DFT results

Crystal	Space group	System	Theory	Result
NaV3O14S2	R32	-	DD-r²SCANH	calculated band gap 4.5 eV
CuNdO2	R-3m	compare: mixture	PBEsol against the same mixture	energy in PBEsol above the mixture of its competing phases 51 meV per atom
Ga3ZnNiGd	Cmcm	-	a learned potential, Reuss's bound at 300 K, on a structure that the potential relaxed and DFT didn't	Reuss bulk modulus at 300 K by a learned potential 89.9 GPa
GaCdEr	P-62m	-	DFT-r2SCAN	volume 21 Å³/atom
LaAcS3	Pnma	-	r²SCAN+rVV10	volume 26 Å³/atom
SbAsF8	P2_1/m	-	r²SCAN+D4	density 3.82 g/cm³; energy above competing phases -5 meV/atom
Ge4P3H7	R3	-	DFT-r2SCAN	volume 19 Å³/atom
MgCdTe2	Pmc21	-	r²SCAN+rVV10	shear modulus 13 GPa; Young's modulus 35 GPa
L12 Ir3Nb	-	-	DFT-PBE	net moment 0.0 μB/atom
CuMgP	Pnma	-	a test of r²SCAN's magnetic order (no splitting calculated)	mean altermagnetic splitting in HSE06 0.000 eV
InFeCl3	C2/c	-	r²SCAN+U+rVV10	density 3.89 g/cm³
CuBi2KS4	Cmc2_1	-	DFT-PBE	density 5.27 g/cm³; energy above competing phases 7 meV/atom; cohesive energy 3.27 eV/atom